formula  space group  functional  remark  lowest zone-centre optic mode frequency (negative when imaginary) [cm⁻¹]
tetragonal TaFeRh2  P4/mmm  hybrid DFT (HSE06)  doubtful  126.4